Calculated properties

[DFT-PBEsol] L12 Ni3Sn in Pm-3m, uniaxial strain ε = -0.8% along [001]: lowest ω_opt(Γ) (< 0 if imaginary) = 146.4 cm⁻¹
[DFT-PBEsol] LaAgMo2O8 in I-4, at 20 GPa: lowest ω_opt(Γ) (< 0 if imaginary) = 62.95 cm⁻¹, average electronic part of the relative permittivity = 6.580, directionally averaged long-wavelength refractive index = 2.565, linear birefringence (e-ray index minus o-ray index) = -0.097